First-principles data

| crystal | theory | remark | hopping barrier on the upper terrace [eV] | hopping barrier along the step's foot [eV] | barrier for descending the step by a hop, from its upper edge [eV] | Ehrlich-Schwoebel barrier by a hop (descent saddle less terrace saddle) [eV] | barrier for descending the step by exchange, from its upper edge [eV] | Ehrlich-Schwoebel barrier by exchange (descent saddle less terrace saddle) [eV] |
|---|---|---|---|---|---|---|---|---|
| Au adatom at a close-packed Al(100) step | r2SCAN+rVV10 | this method missed its lab check on barriers | 0.863 | 0.571 | 0.862 | 0.028 | 0.601 | -0.233 |